| crystal | space group | case | theory | remark | result |
|---|---|---|---|---|---|
| Ti2Se3Te | P3m1, trigonal | -1% biaxial strain in the (0001) plane | PBE+D3(BJ) | - | lattice constant a 3.457 Å; lattice constant c 12.79 Å; density 5.775 g/cm³; mean distance to the nearest neighbour 2.586 Å; shortest distance from Ti to its first shell of neighbours 2.512 Å; longest distance from Ti to its first shell of neighbours 2.799 Å |
| CsCl-type RuSi | Pm-3m, cubic | - | MACE-MPA-0 (machine-learned potential) | without LO-TO splitting | top optical phonon 244 cm⁻¹ |
| Ir6Pt | R-3m | +0.5% uniaxial strain along [0001] | PBE | - | mean transverse strain -0.113 % |
| Tl3AsS3 | R3m, rhombohedral | - | WC | - | hole mass (harmonic mean over directions) 0.369 m_e |
| GeSi5N8 | Pm, monoclinic | +2% biaxial strain in the (001) plane, other dimensions held | r2SCAN | - | mean distance to the nearest neighbour 1.755 Å; shortest distance from N to its first shell of neighbours 1.725 Å; longest distance from N to its first shell of neighbours 1.854 Å |
| K4ZnP2 | R-3m, rhombohedral | - | r2SCAN | - | static permittivity 7.8 |
| La2ScAlO6 | C2/m | - | SevenNet-0 (machine-learned potential) | - | shear modulus (Hill average) 65.75 GPa; Young's modulus (Hill average) 173.3 GPa; Poisson's ratio (Hill average) 0.318; longitudinal speed of sound in a polycrystal 6.401 km/s; transverse speed of sound in a polycrystal 3.308 km/s; elastic Debye temperature 477.4 K |
| zinc-blende ZnS | F-43m | +3% shear strain between [110] and [001] | Stillinger-Weber (force field) | - | lowest optical phonon at the zone centre (negative if imaginary) 470.6 cm⁻¹ |